Computed values

formula	space group	system	method	remark	result
TiHf6C5N2	Cm	neutral N-site vacancy (V_N) (next to 3 Hf and 3 Ti), 42 atoms per supercell	r2SCAN+rVV10	doubtful: the average over energy may be far from the value at the Fermi level itself, and can even change the other way	electronic density of states near the Fermi level (within about 0.4 eV) 0.164 states/eV per atom
PdTe2	P-3m1	substitutional Cd impurity at the Pd site (Cd_Pd), with 16.7% cadmium	PBEsol	-	electronic density of states near the Fermi level (within about 0.4 eV) 0.485 states/eV per atom
Mg5NbO6	C2/m	-	SevenNet-0 (machine-learned potential)	-	mean atomic volume 10.2 Å³ per atom
AgNi8Y3	Cm	-	HSEsol	-	electronic density of states near the Fermi level (within about 0.4 eV) 0.520 states/eV per atom
arsenopyrite-type RhP2	P21/c	(100) surface, 15.8 Å film	rev-vdW-DF2	-	E_vac − E_VBM 5.42 eV
KAsS3	P1	Cl substituting for S (2-fold site), 1 in 18	HSE06	-	substitution energy 0.18 eV
ZrCo2Si2	I4/mmm	substitutional Pd impurity at the Co site (Pd_Co), on 1 of 10 sublattice sites	r2SCAN	-	substitution energy 0.23 eV
CuS2C2O6F6	P-1	two-dimensional structure, layer count 1	r2SCAN+D4	-	harmonic average of the effective mass of holes over crystal directions 2.653 mₑ; maximum local spin moment 0.756 μB
Cu3Pd13	Amm2	neutral C interstitial (C_i), Pd-rich case, periodic cell with 32 atoms	HSE06	doubtful: it includes the strain energy of another functional's geometry	defect formation enthalpy ΔHf 0.02 eV
In2GaP3	Cm	neutral In vacancy (site 3 of 4), 36-atom cell	HSE06	-	calculated widest gap in the density of states around EF 1.308 eV; calculated occupied-unoccupied gap 0.000 eV
Fe2Co2Al7	C2/m	-	HSE03	-	magnetization M 0.55 μB per atom
Ti5Te4	I4/m	S substituting for Te, 1 in 12	PET-MAD-S 1.6 (machine-learned potential)	-	substitution energy -1.20 eV
RuTl2Cl2Br4	C2/m	(110) slab, film thickness 22.6 Å	r2SCAN	-	mean nearest-neighbour distance 2.624 Å; slab thickness between the outermost nuclei 20.56 Å; minimum atomic pair distance r_min 2.290 Å
ZnSbTe2Cl	C2/m	-	PET-MAD-S 1.6 (machine-learned potential)	-	Debye characteristic temperature from elastic data 145.7 K
SrYPt2P2	P-3m1	(11-20) surface, 4.1 Å film	PBEsol	-	surface energy 1.34 J m⁻²
Mg2STe	R3m	(11-20) surface, 10.6 Å film	HISS+SOC	-	calculated E_gap 3.26 eV
Ru2MgGe2	I4/mmm	substitutional Mn impurity at the Ru site (Mn_Ru), on 1 of 10 sublattice sites	PBEsol	-	substitution energy 0.80 eV
ordered Rb0.5K0.5PtO2	Amm2	(010) slab, film thickness 9.5 Å	LDA	doubtful	work function Φ 3.63 eV
CsCl-type CoZr	-	(110) slab, film thickness 13.3 Å	r2SCAN	not the ground state	mean nearest-neighbour distance 2.696 Å; slab thickness between the outermost nuclei 11.44 Å; minimum atomic pair distance r_min 2.563 Å
V5S8	C2/m	-	PBEsol	-	magnetization M 0.11 μB per atom
Al2Cu3CoTi2	Pm	-	OFR2	-	electronic density of states near the Fermi level (within about 0.4 eV) 0.683 states/eV per atom
Fr9Bi2Sb	Immm	-	OFR2	-	calculated E_gap 0.00 eV
RhMg2Sr	Cmcm	(001) slab, film thickness 4.0 Å	HSE06	doubtful: the k-mesh, or the interpolation on it, may be too coarse	work function Φ 3.35 eV
Ta4SrBa4O15	P-3m1	-	PBEsol	-	harmonic average of the effective mass of holes over crystal directions 1.462 mₑ
Mg2PdSn2	I41/amd	(001) surface, 19.6 Å film	PBEsol	-	electronic density of states near the Fermi level (within about 0.2 eV) 0.344 states/eV per atom
NiIrBaSi2	I-4m2	-	HSE06	doubtful: it includes the strain energy of another functional's geometry	formation enthalpy -0.67 eV atom⁻¹
Rb3Na2AuSb2	R-3m	(11-20) surface, 11.5 Å film	MS-PBEl	-	calculated E_gap 0.76 eV
FeY8Sb3TeSe3	C2/m	-	PBEsol	-	mean atomic volume 25.9 Å³ per atom
GaAgSe2	P-4m2	neutral Ag-on-Se antisite (Ag_Se), vs. pure elements, 32 atoms/cell	LDA	doubtful: it includes the strain energy of another functional's geometry	defect formation enthalpy ΔHf 2.52 eV
Y5ScAl4	P4/mmm	(110) surface, 10.1 Å film	r2SCAN+SOC	-	work function Φ 3.36 eV
TeS	P2_12_12_1	-	r2SCAN+D3(BJ)	-	cell parameter a 6.636 Å; b-axis length 7.487 Å; unit cell dimension c 10.46 Å
Mo2WSi6	Fmmm	(010) slab, film thickness 7.8 Å	r2SCAN+SOC	-	surface energy 2.48 J m⁻²